| formula | space group | case | functional | coherence fraction κ_C/(κ_P + κ_C) at room temperature from r2SCAN BTE calculations with one element's mass modified [%] | Γ_4ph/Γ_total of heat-carrying phonons at room temperature (r2SCAN, BTE, mass of one element changed) [%] | κ-weighted median phonon MFP at room temperature with mass substitution on one element (Boltzmann transport, r2SCAN meta-GGA) [nm] | lattice thermal conductivity along the a axis at room temperature from the Boltzmann transport equation in r2SCAN with the atomic mass of one element changed [W/m·K] | phonon thermal conductivity along the b axis at room temperature from r²SCAN Boltzmann transport calculations with the mass of one atomic species modified [W/m·K] | κ_L along c at room temperature (r2SCAN BTE, mass of one atomic species changed) [W/m·K] |
|---|---|---|---|---|---|---|---|---|---|
| Ga₄GeSb₂Se | I4̄2m, No. 121 | temperature: 300, mass of: Se, mass: 127.6 | Boltzmann equation in r2SCAN+rVV10, with Se's mass set to 127.6 | 1.12 | 10.0 | 184.1 | 10.98 | 10.98 | 10.83 |
| LiGe₂N₃ | Cmc2₁, No. 36 | temperature: 300, mass of: Li, mass: 40.0 | Boltzmann equation in r2SCAN, with Li's mass set to 40 | 0.82 | 5.3 | 232.7 | 27.76 | 33.63 | 40.65 |
| MgZnO2 | R-3m | temperature: 300, mass of: Zn, mass: 24.3 | Boltzmann equation in r2SCAN, with Zn's mass set to 24.3 | 3.00 | 14.0 | 15.1 | 21.81 | 21.81 | 19.48 |
| ordered Mg₀.₇₅Cd₀.₂₅O | Cm, No. 8 | temperature: 300, mass of: Cd, mass: 65.4 | Boltzmann equation in r2SCAN, with Cd's mass set to 65.4 | 1.00 | 7.0 | 30.3 | 21.27 | 29.98 | 20.23 |
| BiGa₂S₄ | P4/nnc, No. 126 | temperature: 300, grain: 20, mass of: Bi, mass: 121.8 | Boltzmann equation in r2SCAN+rVV10, with Bi's mass set to 121.8 | 4.28 | 7.3 | 56.3 | 3.86 | 3.86 | 7.34 |
| BaY₂PdO₅ | P4/mbm, No. 127 | temperature: 300, mass of: Ba, mass: 40.0 | Boltzmann equation in r2SCAN, with Ba's mass set to 40 | 14.16 | 10.0 | 11.9 | 3.17 | 3.17 | 4.79 |
| CaHf(BO₃)₂ | R3̄, No. 148 | temperature: 300, mass of: Hf, mass: 118.7 | Boltzmann equation in r2SCAN, with Hf's mass set to 118.7 | 3.67 | 4.6 | 28.1 | 8.44 | 8.44 | 5.07 |
| chalcopyrite AgGaSe₂ | I4̄2d, No. 122 | temperature: 300, mass of: Ag, mass: 63.5 | Boltzmann equation in r2SCAN, with Ag's mass set to 63.5 | 13.07 | 32.8 | 8.7 | 1.16 | 1.16 | 1.01 |
| NaScGe₂O₆ pyroxene | - | temperature: 300, mass of: Ge, mass: 28.1 | Boltzmann equation in r2SCAN, with Ge's mass set to 28.1 | 21.69 | 22.6 | 7.1 | 2.44 | 2.48 | 4.08 |
| wolframite-type GaTaO4 | P2/c | temperature: 300, mass of: Ga, mass: 54.9 | Boltzmann equation in r2SCAN, with Ga's mass set to 54.9 | 4.75 | 3.5 | 39.4 | 10.02 | 6.83 | 11.59 |
| chalcopyrite MgSnAs2 | I-42d | temperature: 300, mass of: Mg, mass: 9.0 | Boltzmann equation in r2SCAN, with Mg's mass set to 9 | 0.74 | 9.2 | 280.8 | 13.86 | 13.86 | 14.49 |
| ZnSiAsP | I2₁2₁2₁, No. 24 | temperature: 300, mass of: As, mass: 31.0 | Boltzmann equation in r2SCAN, with As's mass set to 31 | 0.47 | 6.4 | 504.3 | 22.23 | 22.20 | 23.81 |
| ordered Sc₀.₂₅Al₀.₇₅N | Cm, No. 8 | temperature: 300, grain: 20, mass of: Al, mass: 69.7 | Boltzmann equation in r2SCAN, with Al's mass set to 69.7 | 0.00 | 2.0 | 139.8 | 68.46 | 90.64 | 61.35 |
| BaGa₂O₄ | P2₁/m, No. 11 | temperature: 300, mass of: Ba, mass: 87.6 | Boltzmann equation in r2SCAN, with Ba's mass set to 87.6 | 7.91 | 6.3 | 34.2 | 8.97 | 6.09 | 4.10 |
| CaTeO₄ | Pbcn, No. 60 | temperature: 300, mass of: Ca, mass: 87.6 | Boltzmann equation in r2SCAN, with Ca's mass set to 87.6 | 5.00 | 4.0 | 43.4 | 4.61 | 3.43 | 6.96 |
| CaGa₄O₇ | C2/c, No. 15 | temperature: 300, mass of: Ca, mass: 87.6 | Boltzmann equation in r2SCAN, with Ca's mass set to 87.6 | 6.61 | 7.9 | 42.0 | 5.53 | 5.35 | 8.09 |
| In3AsSe3 | Cm | temperature: 300, mass of: In, mass: 204.4 | Boltzmann equation in r2SCAN+rVV10, with In's mass set to 204.4 | 2.36 | 31.0 | 29.2 | 1.87 | 3.14 | 1.71 |
| SrSc₂O₄ | Cmcm, No. 63 | temperature: 300, mass of: Sc, mass: 175.0 | Boltzmann equation in r2SCAN, with Sc's mass set to 175 | 4.08 | 8.0 | 24.1 | 10.24 | 6.78 | 6.37 |
| ordered MgSe₀.₅S₀.₅ | P4̄m2, No. 115 | temperature: 300, mass of: Se, mass: 32.1 | Boltzmann equation in r2SCAN, with Se's mass set to 32.1 | 0.33 | 12.1 | 66.7 | 32.99 | 32.99 | 29.84 |
| ordered Mg₀.₂₅Zn₀.₇₅O | Cm, No. 8 | temperature: 300, grain: 20, mass of: Mg, mass: 65.4 | Boltzmann equation in r2SCAN+rVV10, with Mg's mass set to 65.4 | 0.52 | 10.9 | 89.1 | 38.67 | 40.59 | 36.00 |
| AgZn₂AlTe₄ | I4̄2m, No. 121 | temperature: 300, mass of: Te, mass: 79.0 | Boltzmann equation in r2SCAN+rVV10, with Te's mass set to 79 | 2.17 | 18.2 | 142.8 | 4.15 | 4.15 | 3.68 |
| HgCdTe2 | R3m | temperature: 300, mass of: Hg, mass: 112.4 | Boltzmann equation in r2SCAN+rVV10, with Hg's mass set to 112.4 | 7.00 | 46.0 | 21.9 | 1.36 | 1.36 | 1.39 |
| chalcopyrite NaPN₂ | I4̄2d, No. 122 | temperature: 300, grain: 20, mass of: Na, mass: 6.9 | Boltzmann equation in r2SCAN, with Na's mass set to 6.9 | 1.36 | 7.8 | 70.4 | 30.59 | 30.59 | 25.95 |
| Ca3SbBO3 | P63/mmc | temperature: 300, mass of: Ca, mass: 87.6 | Boltzmann equation in r2SCAN+rVV10, with Ca's mass set to 87.6 | 7.43 | 10.9 | 18.7 | 2.39 | 2.39 | 2.85 |
| Ca₂Ga₂SeS₄ | P3̄m1, No. 164 | temperature: 300, mass of: Ga, mass: 114.8 | Boltzmann equation in r2SCAN+rVV10, with Ga's mass set to 114.8 | 2.26 | 7.4 | 41.7 | 9.97 | 9.97 | 1.48 |
| CuGaGeTe₄ | I4̄, No. 82 | temperature: 300, mass of: Te, mass: 32.1 | Boltzmann equation in r2SCAN+rVV10, with Te's mass set to 32.1 | 0.94 | 9.6 | 83.1 | 6.91 | 6.91 | 6.62 |
| La₃ScSe₆ | R3̄, No. 148 | temperature: 300, mass of: Se, mass: 32.1 | Boltzmann equation in r2SCAN+rVV10, with Se's mass set to 32.1 | 8.54 | 5.8 | 75.3 | 2.49 | 2.49 | 1.70 |
| ordered Ga₀.₂Al₀.₈Sb | Imm2, No. 44 | temperature: 300, mass of: Ga, mass: 27.0 | Boltzmann equation in r2SCAN, with Ga's mass set to 27 | 0.67 | 22.6 | 314.5 | 53.65 | 41.58 | 50.24 |
| ordered Cd₀.₅Zn₀.₅SnAs₂ | I4̄, No. 82 | temperature: 300, mass of: Zn, mass: 112.4 | Boltzmann equation in r2SCAN+rVV10, with Zn's mass set to 112.4 | 1.11 | 19.8 | 270.0 | 11.47 | 11.47 | 11.46 |
| spinel ZnIn₂O₄ | Fd3̄m, No. 227 | temperature: 300, mass of: In, mass: 69.7 | Boltzmann equation in r2SCAN, with In's mass set to 69.7 | 3.10 | 5.2 | 110.4 | 18.26 | 18.26 | 18.26 |
| ordered CdSn₀.₅Si₀.₅As₂ | I4̄, No. 82 | temperature: 300, mass of: Cd, mass: 65.4 | Boltzmann equation in r2SCAN, with Cd's mass set to 65.4 | 1.21 | 14.0 | 153.5 | 8.03 | 8.03 | 7.27 |
| ordered CdSe₀.₂S₀.₈ | Cmc2₁, No. 36 | temperature: 300, mass of: Se, mass: 32.1 | Boltzmann equation in r2SCAN, with Se's mass set to 32.1 | 4.00 | 32.5 | 164.9 | 7.72 | 8.10 | 9.73 |